{"compound": "GdV2O4", "space_group": "Pnma", "method": "HSE06", "bulk modulus B [GPa]": 186.2, "G_HSE06 [GPa]": 99, "HSE06 Young's modulus [GPa]": 252}
{"compound": "AgSbS", "space_group": "Pnma", "method": "r2SCAN", "bulk modulus B [GPa]": 46, "modulus of elasticity in shear [GPa]": 12, "modulus of elasticity in tension [GPa]": 33.3}